* Ag8Hf4NbO4(PO4)7 [P1, triclinic]: r²SCANh magnetization M 0.00 Bohr magnetons per atom
* Mg7CoMo16O32 [I-42m]: r²SCAN+U magnetization M 0.05 Bohr magnetons per atom
* Na3MoN3 (sodium molybdenum nitride) [Cc, monoclinic]: r²SCAN magnetization M 0.00 Bohr magnetons per atom
* LaOs2Si2 [I4/mmm]: r²SCAN magnetization M 0.00 Bohr magnetons per atom
* Sr24W7PO48 [P-1]: r²SCANh (remark: the magnetic order is undecided) magnetization M 0.01 Bohr magnetons per atom
* Cs24Cr7NbO28 [P1]: HSE (remark: the magnetic order is undecided) magnetization M 0.05 Bohr magnetons per atom
* Bi7Cu16CrO32 (bismuth copper chromium oxide) [C2, monoclinic]: r²SCAN+U magnetization M 0.00 Bohr magnetons per atom
* ScGeSi [Cmcm, orthorhombic]: r²SCAN magnetization M 0.00 Bohr magnetons per atom
* 1T-Li2NiO2: r²SCANh (remark: the magnetic order is undecided) magnetization M 0.00 Bohr magnetons per atom
* GdDyC4 (gadolinium dysprosium carbide) [Cmmm, orthorhombic]: GGA-PBEsol (remark: 4f moments left out) magnetization M 0.00 Bohr magnetons per atom
* CdCo7B16O32 [C2]: r²SCAN+U magnetization M 0.05 Bohr magnetons per atom
* Cs2Ag12Te7 [P-3]: r²SCAN+rVV10 magnetization M 0.00 Bohr magnetons per atom
* Mg8V5O16 [P1]: r²SCAN+U (remark: the magnetic order is undecided) magnetization M 0.00 Bohr magnetons per atom
* Sr2ZnSi3 (strontium zinc silicide) [Fmmm, orthorhombic]: r²SCAN magnetization M 0.00 Bohr magnetons per atom
* CaPb3Se4 (calcium lead selenide) [Cmmm, orthorhombic]: r²SCAN+rVV10 magnetization M 0.00 Bohr magnetons per atom
* TiSn2O6 [P42/mnm]: r²SCAN magnetization M 0.00 Bohr magnetons per atom